| crystal | space group | case | theory | remark | result |
|---|---|---|---|---|---|
| a-GaZnO (Ga:Zn = 5:1) | - | O atom (bonded to 3 Ga at 1.81 to 1.93 Å), defect-free, quenched sample 5 | HSE06 on r²SCAN geometries | such values missed their lab check; a learned potential made the glass | electric quadrupole coupling constant C_Q of the O-17 nucleus 5.76 MHz |
| amorphous mixed oxide of indium, gallium and zinc in the atomic proportions 3:1:1 | - | Ga atom (bonded to 5 O at 1.89 to 2.17 Å), defect-free, quenched sample 6 | DFT-r2SCAN | such values missed their lab check; a learned potential made the glass | C_Q (e²qQ/h) of ⁷¹Ga 15.6 MHz; electric-field-gradient (EFG) asymmetry η 0.88 |
| elementary step SiH2Cl2* → SiH2Cl* + Cl* on RuSi(110) (CsCl structure, Ru/Si termination) precovered with 14.4 Si nm⁻² | - | 0.97 nm² cell | harmonic transition-state theory on optB88-vdW//rev-vdW-DF2 | the same calculation in rev-vdW-DF2 missed its lab check on clean surfaces' barriers; the surface itself rearranges | log10 k_b (s⁻¹ per site, unit coverages) at 300 °C -1.6 |
| HfS2, P-3m1 phase, with 2.08% of S replaced by N (6.2 × 10^20 cm^-3) | - | bulk layered crystal, periodic array of neutral dopants, at the undoped r2SCAN+rVV10 lattice, no spin-orbit coupling | HSE06 on r²SCAN+rVV10 geometries | not checked against measurements | band velocity at the Fermi surface normalized to the undoped band's (corrected for the dopant array's band folding) 0.97; band-unfolding weight on the Fermi surface 94 %; projection of the band onto N atoms at the Fermi surface 0.4 %; percentage contribution of the replaced atom to the undoped band at the Fermi level 2.0 % |
| AlSb (F-43m) with O replacing 3.12% of the Sb atoms (5.4×10²⁰ cm⁻³) | - | periodic array of neutral dopants, at the undoped r2SCAN+rVV10 lattice, site symmetry 3m, no spin-orbit coupling | DFT-r2SCAN | not checked against measurements | calculated minority-spin in-gap impurity band centroid above the valence band edge 0.99 eV; calculated minimum energy E_min of the impurity-derived minority-spin gap states (vs. VBM) 0.56 eV; calculated upper limit of the minority-spin band of impurity gap states above the valence-band maximum (VBM) 1.12 eV; minority-spin (↓) in-gap IB filling 1 %; fraction of the minority-spin in-gap impurity band localized on O 8 %; total projected weight on O's neighbors of the in-gap impurity states in the minority spin channel 23 % |
| loss of one H atom from adsorbed CH3CH2OH to the Mo(110) surface, leaving CH3CHOH* and H*, at a chlorine precoverage of 8.9 atoms per nm² | - | 1.12 nm² cell | optB88-vdW//rev-vdW-DF2 | the same calculation in rev-vdW-DF2 missed its lab check on clean surfaces' barriers; the layer rearranges into a higher form than its reference, and a lower one may exist; only an estimate, as no saddle converged | E_TS − E_IS, with the adsorbed reactant as initial state 1.45 eV; transition-state level on the energy profile, with the gas-phase reactant as zero 1.10 eV |
| near-interface Ge dangling bond backed by three Ge, HfO2 on Ge(001) | - | 0.6 Å into the Ge from interface 1, the upper (001) face of Ge against HfO2, total charge 0, reaction: Ge• + H2O → Ge-OH + H | LC-ωPBE | one path at one site in one model; the released atom ends up bonded, not free; may include a change elsewhere in the stack; not checked against measurements | forward energy barrier 1.08 eV |
| gas-phase dissociative ionization e⁻ + triaz → (CH3)2CHNN + NiPr⁺ (rearranged) + 2 e⁻ | - | parent molecule: the neutral radical of the 1,3-diisopropyltriazenido ligand | CCSD(T)//ωB97X-D3(BJ) | not checked against measurements | minimum energy thermochemically required for the reaction at 0 K 8.20 eV |
| ordered Mg0.75Cd0.25Te | P-43m | iridium-on-magnesium substitution (Ir_Mg), an ordered alloy | DD-RSH-CAM | - | distance between Ir and its nearest neighbor Te in the -1 charge state 2.66 angstrom; Ir off-site displacement, q = -1 0.30 angstrom |
| V_O–N complex near the SiO2/polar GaN interface | - | 0.7 Å into the amorphous SiO2 from interface 1, the Ga face, (0001), of GaN against SiO2 | DFT-HSE06 | one site in one model | spin-only total magnetic moment of the supercell, charge state +1 0.00 Bohr magnetons; shortest bond length of the N atom, to N, charge state +1 1.643 angstrom; IAO charge of the N atom, charge state +1 -0.65 e |
| breaking of the Si-O bond in a cluster model of SiO2, Si(OSiH3)2(OH)-OH, by H3PO4 with H3O⁺ participation in the aqueous phase | - | 3 further explicit waters, etchant at 1 mol/L, its parts already together, associative path | ωB97M-V/C-PCM//B3LYP-D4 | this method missed its lab check; the change with temperature is unreliable | log10 k (Eyring, per bond, k in s⁻¹, 80 °C, 1 M preassociated etchant) 1.3; log10 k (Eyring, per bond, k in s⁻¹, 160 °C, 1 M preassociated etchant) 1.4 |
| reaction NiCp(NO)(g) + 2 AlI3(g) + 4 H2(g) → NiAl(s) + AlCp(g) + 1/2 N2(g) + H2O(g) + 6 HI(g) | - | - | ωB97M-V with measured sublimation enthalpies and rev-vdW-DF2's formation energy of the solid | this method missed its lab check | enthalpy change of the reaction at 298 K 0.81 eV |
| α-quartz GeO2 | - | yttrium-on-germanium substitution complexed with an yttrium-on-germanium substitution (Y_Ge–Y_Ge), charge 0, atom: O with 1 O at 1.47 Å, 1 Ge at 1.81 Å and 1 Y at 2.52 Å, part of the defect | HSE06 ΔSCF on r²SCAN geometries | such values missed their lab check | O 1s core-level shift relative to the perfect crystal 1.82 eV |
| gaseous BMe2(dmae) | - | name: (2-dimethylaminoethoxy)dimethylborane | binary-encounter-Bethe (BEB) theory on G0W0 levels//ωB97X-D3(BJ) | not checked against measurements | total cross section for ionization by electron impact at 10 eV 0.134 Å²; total cross section for ionization by electron impact at 12 eV 0.737 Å²; total cross section for ionization by electron impact at 15 eV 2.91 Å²; total cross section for ionization by electron impact at 20 eV 8.12 Å²; total cross section for ionization by electron impact at 30 eV 16.0 Å²; total cross section for ionization by electron impact at 50 eV 22.6 Å² |
| reaction Ru(Me-amd)2(CO)2* + O* → Ru(CH3NC(CH3)NCH2)(Me-amd)(CO)2* + OH* on Ru(0001) | - | Me-amd: N,N'-dimethylacetamidinate | optB88-vdW//rev-vdW-DF2 | the same calculation in rev-vdW-DF2 missed its lab check; the barrier may be far too high, as the path may not begin at the reactant's lowest pose | activation energy E_a (reference: reactants adsorbed separately) 1.39 eV |
| AlH(CH3)Cl on Al/Ru-terminated RuAl(110) | - | - | rev-vdW-DF2 | this method missed its lab check on binding energies | Gibbs adsorption energy within the harmonic approximation at 200 °C and 10 Pa -1.61 eV; Gibbs adsorption energy within the harmonic approximation at 300 °C and 10 Pa -1.35 eV; Gibbs adsorption energy within the harmonic approximation at 400 °C and 10 Pa -1.09 eV |
| B1-phase ZnO with In occupying 12.5% of the cation sites and 6.25% of the cation sites vacant for charge compensation | - | stress-free, one quasi-random Zn39In6O48 cell | r²SCAN+rVV10 | - | volume/cation 19.98 Å3 |
| SnSe2 with a parallel MgBr2 layer on top displaced halfway from AbC AbC to AbC BcA registry | - | sites lettered from the bottom, anions in capitals, strained to a common lattice | r²SCAN+rVV10 | not checked against measurements | relative energy with respect to AbC AbC stacking 13.19 meV per unit cell; distance from the top atomic plane of the lower layer to the bottom atomic plane of the upper layer 3.398 angstrom; potential step (top vacuum minus bottom vacuum) 99.2 mV |
| oxygen vacancy with 2 added fluorine atoms near the interface of Al2O3 on As-terminated GaAs(001) | - | 1.8 Å into the amorphous Al2O3 from interface 1, the upper As-terminated (001) face of GaAs against Al2O3 | DFT-r2SCAN | one site in one model; shallow levels aren't counted | charge state stable throughout the band gap of GaAs 0.00 e |
| rock-salt TaC | Fm-3m | N migration by the interstitial mechanism, path: the lowest for long-range travel | RPBE | not checked against measurements | diffusion energy barrier 1.03 eV; migration volume ΔV_m = ∂E_m/∂P -1.1 Å3; biaxial strain sensitivity of the activation energy for migration, (001) plane, tension positive 36 meV/%; slope of the hopping barrier versus tensile strain for uniaxial loading along [100] 15 meV/% |
| W2N | I41/amd | free-standing (001) slab, 0.79 nm thick,, 12 atomic layers, both faces W-terminated and cut 0.14 Å above the next N layer | PBEsol on rescaled r²SCAN geometries | not checked against measurements | E − E_bulk per atom at 0 K 0.424 eV per atom; surface excess energy based on nominal area at 0 K 2.23 J/m² |
| amorphous In-Ga-Zn oxide (In:Ga:Zn = 1:4:1) | - | Ga atom (bonded to 5 O; 3.90 Å from the defect) at an O vacancy (charge 0; the missing O was bonded to 1 In, 2 Ga and 1 Zn; nearest metals Ga at 1.5 Å, Zn at 1.8 Å, In at 2.3 Å, Ga at 2.8 Å and Zn at 3.1 Å) | HSE06 on r²SCAN geometries | such values missed their lab check; a learned potential made the glass | C_Q (e²qQ/h) of ⁷¹Ga -22.0 MHz |
| amorphous In-Zn oxide (In:Zn = 1:1) | - | O atom (bonded to 2 In and 2 Zn; 3.61 Å from the defect) at interstitial H (charge -1; as H on metal; nearest metals Zn at 1.6 Å, Zn at 1.7 Å, In at 3.3 Å, Zn at 3.5 Å and In at 3.6 Å) | LAK on r²SCAN geometries | such values missed their lab check; a learned potential made the glass; usually not the lowest form at this charge | electric quadrupole coupling constant C_Q of the O-17 nucleus -2.72 MHz |
| aqueous-phase Si–Si bond scission by water (aided by H3PO4) in the Si(SiH3)3-SiH3 cluster model of Si | - | 3 further explicit waters, etchant at 1 mol/L, associative path | LC-ωPBE-D3(BJ)/SMD//B3LYP-D4 | this method missed its lab check | Gibbs free energy of activation ΔG‡ at 25 °C for the greatest climb from the reactants or any previously reached minimum 182.3 kJ mol⁻¹; decadic logarithm of the Eyring–Polanyi rate per bond in s⁻¹ at 25 °C with etchant at 1 mol dm⁻³ -19.2 |